[HSE06 hybrid DFT] 4H-SiC [P63mc], P on Si's site, in its lowest form at each charge (remark: not checked against measurements): relaxation volume (charge state +1, electron reservoir at the VBM) = -2.6 Å³, trace of the relaxation volume tensor for q = +1, EF at the CBM = -2.3 Å³, biaxial strain coefficient of the formation energy ((001) plane, tensile strain positive) in charge state +1, Fermi energy at the valence-band maximum = 35 meV/%, strain sensitivity of the charged-state formation energy at the VBM, q = +1, uniaxial tensile stress along [100], signed per unit tensile strain = 14 meV/%